First-principles data

Calculations on EuTe [Fm$\bar{3}$m] ([111] axis strained uniaxially by -1%) with DFT (PBE) yield a mean Fermi velocity of 1.662 10⁵ m/s and a largest spin moment on one atom of 6.792 μB. Experiment gives unstrained EuTe (NaCl type, Fm-3m) an ordered moment of 6.94 μB (for Eu, extrapolated to 0 K).
Calculations on HgBi3 [I4/mmm] with r2SCAN+rVV10 yield a mean Fermi velocity of 10.78 10⁵ m/s.
With DFT (PBE), we obtain for PdAu [R$\bar{3}$m] (uniaxial ε_[1$\bar{1}$00] = +2.4%, ε$_⊥$ = 0) a mean Fermi velocity of 4.801 10⁵ m/s, an energy relative to the unstrained cell of 5.663 meV/atom and a uniaxial stress, positive in tension of 4.415 GPa.
With r2SCAN meta-GGA, we obtain for InGaNAs [P3m1] (remark: doubtful) a mean Fermi velocity of 3.447 10⁵ m/s.
Calculations on Bi [P4/nmm] with DFT (PBEsol) (remark: doubtful) yield a mean Fermi velocity of 13.48 10⁵ m/s.
Calculations on alpha-Mg (at p = 1.5 GPa) with r2SCAN meta-GGA (remark: doubtful) yield a mean Fermi velocity of 9.191 10⁵ m/s.
Calculations on ZnSnS$_2$ [P4mm] (at p = 1 GPa) with rev-vdW-DF2 yield a mean Fermi velocity of 4.576 10⁵ m/s.
Calculations on EuO [Fm$\bar{3}$m] ([111] axis strained uniaxially by +0.5%) with LAK yield a mean Fermi velocity of 1.361 10⁵ m/s, a largest spin moment on one atom of 6.475 μB, an energy relative to the unstrained cell of 0.110 meV/atom and a uniaxial stress, positive in tension of 0.653 GPa. Measurements on unstrained EuO (rock salt, Fm-3m) find an ordered moment of 6.9 μB (for Eu).
With r2SCAN meta-GGA, we obtain for SnGe [P63/mmc] (at 4 GPa) (remark: doubtful) a mean Fermi velocity of 11.10 10⁵ m/s.
With DFT-LDA, we obtain for CdMnO$_2$ [R$\bar{3}$m] a mean Fermi velocity of 2.333 10⁵ m/s and a largest spin moment on one atom of 4.346 μB.
Calculations on Mg3P [Pm-3m] with LDA (VWN) (remark: doubtful) yield a mean Fermi velocity of 8.735 10⁵ m/s.
Calculations on CsCeO$_2$ [P4/mmm] (uniaxial ε_[001] = +2%, ε$_⊥$ = 0) with DFT (PBE) yield a mean Fermi velocity of 0.948 10⁵ m/s, a largest spin moment on one atom of 0.454 μB, an energy relative to the unstrained cell of 0.621 meV/atom and a uniaxial stress, positive in tension of 0.614 GPa.
With DFT-LDA, we obtain for CoNiCuIn [F$\bar{4}$3m] a mean Fermi velocity of 2.433 10⁵ m/s.
Calculations on AuSn2 [Fm-3m] (on the lattice of AuGa2) with DFT (PBEsol) (remark: doubtful) yield a mean Fermi velocity of 10.85 10⁵ m/s.
With DFT (PBEsol), we obtain for Heusler FeCo$_2$Ge a mean Fermi velocity of 2.504 10⁵ m/s, a largest spin moment on one atom of 2.749 μB, a Drude plasma energy (mean over directions) of 5.938 eV and a resistivity times mean free path, ρλ (mean over directions) of 8.309 10⁻¹⁶ Ω m².
Calculations on Sn [Pm$\bar{3}$m] with r2SCAN meta-GGA (remark: doubtful) yield a mean Fermi velocity of 13.56 10⁵ m/s.
With r2SCAN meta-GGA, we obtain for YGa3 [Pm-3m] (remark: doubtful) a mean Fermi velocity of 6.972 10⁵ m/s.
Calculations on L11 NiCu with r2SCAN+rVV10 yield a mean Fermi velocity of 3.979 10⁵ m/s.
With DFT (PBE), we obtain for PtPb [P63/mmc] (remark: doubtful) a mean Fermi velocity of 7.798 10⁵ m/s.
Calculations on Cu3Ni [I4/mmm] (+2% uniaxial strain along [100]) with DFT-LDA yield a mean Fermi velocity of 5.647 10⁵ m/s, an energy relative to the unstrained cell of 1.512 meV/atom and a uniaxial stress, positive in tension of 2.304 GPa.
Calculations on TlGaBi$_2$ [P4/mmm] ([100] axis strained uniaxially by +0.8%) with DFT (PBE) (remark: doubtful) yield a mean Fermi velocity of 6.080 10⁵ m/s.
Calculations on ZrBr [R$\bar{3}$m] with r2SCAN+rVV10 yield a mean Fermi velocity of 1.864 10⁵ m/s.
Calculations on AgBi$_3$ [Pm$\bar{3}$m] with DFT-LDA (remark: doubtful) yield a mean Fermi velocity of 5.750 10⁵ m/s.
With rev-vdW-DF2, we obtain for GeVCSn [R3m] (at 8 GPa) a mean Fermi velocity of 5.289 10⁵ m/s.
With PBE+rVV10L, we obtain for body-centered cubic Ag a mean Fermi velocity of 13.64 10⁵ m/s.
With DFT (PBE), we obtain for hexagonal close-packed Li (remark: doubtful) a mean Fermi velocity of 7.959 10⁵ m/s.
Calculations on hexagonal NiTe (-1.5% biaxial strain in (0001), no Poisson relaxation) with DFT (PBE) (remark: doubtful) yield a mean Fermi velocity of 5.004 10⁵ m/s.
Calculations on Heusler MnCo2Sb [Fm-3m] with WC yield a mean Fermi velocity of 3.620 10⁵ m/s and a largest spin moment on one atom of 3.327 μB.
Calculations on ordered HgTe$_{0.5}$S$_{0.5}$ [R$\bar{3}$m] (keeping the Pb$_2$TeS lattice) with DFT (PBE) (remark: doubtful) yield a mean Fermi velocity of 5.175 10⁵ m/s.
Calculations on ordered Hf$_{0.5}$Ti$_{0.5}$Si [Cmmm] (at p = 10 GPa) with DFT (PBEsol) (remark: doubtful) yield a mean Fermi velocity of 4.570 10⁵ m/s.
With DFT (PBE), we obtain for NbP [Fm$\bar{3}$m] (remark: doubtful) a mean Fermi velocity of 6.036 10⁵ m/s.
With DFT (PBE), we obtain for ordered Ta$_{0.5}$Nb$_{0.5}$Ru [P4/mmm] (remark: doubtful) a mean Fermi velocity of 3.902 10⁵ m/s.